crystal  space group  system  method  remark  E_vac − E_VBM [eV]
TiSn3S8  No. 10  freestanding sheet, layer count 2  N12-SX  -  7.01
ThSe2Cl2  No. 12  freestanding sheet, 1-layer slab  MGGAC  -  6.61
HfSn2S4Se2  No. 12  freestanding sheet, layer count 3  BEEF-vdW  -  6.37
hexagonal tripotassium bismuthide (0001) surface  No. 194  5.4-Å-thick slab  DFT (r2SCAN)  -  2.32
La2PtSe  P63/mmc  (11-20) surface, 4.1 Å film  DFT (r2SCAN)  -  3.27
Mg2ZnO3 (110) surface  No. 36  9.8-Å-thick slab  HLE17  -  7.30
TiCu3O4 (010) surface  No. 8  5.9-Å-thick slab  DFT (PBEsol)  -  5.59
Al2BAs3 (010) surface  No. 44  17.1-Å-thick slab  optPBE-vdW  -  4.80
Tl4ZrTe4 (110) surface  No. 12  8.1-Å-thick slab  r2SCAN+rVV10  -  4.68
MgCd3SSe3 (010) surface  No. 8  10.6-Å-thick slab  PBEsol+D3(BJ)  -  5.95
In7GaSe5S3  No. 6  freestanding sheet, 1-layer slab  r2SCAN+rVV10  doubtful  6.26
InGa3Se4  No. 10  freestanding sheet, 1-layer slab  HSE06+D3  doubtful  6.41
HgZnSSe (110) surface  No. 17  16.3-Å-thick slab  HLE17  -  7.10
B3NPAs (010) surface  No. 8  7.4-Å-thick slab  hybrid DFT (HSE06)  -  6.00
Pb2SSe  Fmmm  (100) surface, 10.6 Å film  BEEF-vdW  -  4.61
Li2TlAsS4 (100) surface  No. 121  13.2-Å-thick slab  DFT (r2SCAN)  -  6.21